Calculated properties

crystal & space group & method & remark & formation energy [eV per atom] \\
\hline
Hf₆Re₂WPt₃ & Cmmm & LDA & doubtful: it includes the strain energy of another functional's geometry & -0.70 \\
V4Fe5Al & P4/mmm & r²SCAN & doubtful & -0.10 \\